DFT results

1. anatase TiO<sub>2</sub> supercell of 16 formula units with 1 B and 1 Ta substituting for Ti, most stable arrangement identified, P1 cell fully relaxed at 0 GPa, ideal anatase axis convention with a ≤ b: PBEsol (remark: the same calculation in r2SCAN+rVV10 missed its lab check; the cell is polar, so this may be a frozen ferroelectric's response) soft-mode frequency along a 250 cm-1, soft-mode frequency along b 246 cm-1, soft-mode frequency along c 304 cm-1, soft-mode share of the ionic permittivity along a 0.12, soft-mode share of the ionic permittivity along b 0.29, soft-mode share of the ionic permittivity along c 0.16
2. (001) SrTiO<sub>3</sub>/SrHfO<sub>3</sub> perovskite SL, 1/3 cation-layer sequence, fully relaxed, Pc symmetry, pseudocubic axes ordered a ≤ b: PBEsol (remark: the same calculation in r2SCAN+rVV10 missed its lab check; the cell is polar, so this may be a frozen ferroelectric's response; omits the quantum motion that keeps real SrTiO3 non-polar) soft-mode frequency along a 166 cm-1, soft-mode frequency along b 166 cm-1, soft-mode frequency along c 83 cm-1, soft-mode share of the ionic permittivity along a 0.07, soft-mode share of the ionic permittivity along b 0.07, soft-mode share of the ionic permittivity along c 0.11
3. perovskite (SrHfO<sub>3</sub>)_8 cell with Nd occupying 2 of the Sr positions and 1 more left vacant, lowest in energy of the configurations tested, no applied stress, space group Pm, referred to pseudocubic axes a ≤ b ≤ c: PBEsol (remark: the same calculation in r2SCAN+rVV10 missed its lab check) soft-mode frequency along a 88 cm-1, soft-mode frequency along b 126 cm-1, soft-mode frequency along c 254 cm-1, soft-mode share of the ionic permittivity along a 0.17, soft-mode share of the ionic permittivity along b 0.11, soft-mode share of the ionic permittivity along c 0.25
4. perovskite-type BaTiO<sub>3</sub> containing 4 K on Ba sites and 4 Ta on Ti sites per 8 formula units, one SQS realization, cell and ions fully relaxed at 0 GPa, Cc, axes a<sub>pc</sub> ≤ b<sub>pc</sub> ≤ c<sub>pc</sub>: LDA (remark: the same calculation in r2SCAN+rVV10 missed its lab check; the cell is polar, so this may be a frozen ferroelectric's response) soft-mode frequency along a 76 cm-1, soft-mode frequency along b 139 cm-1, soft-mode frequency along c 139 cm-1, soft-mode share of the ionic permittivity along a 0.12, soft-mode share of the ionic permittivity along b 0.10, soft-mode share of the ionic permittivity along c 0.10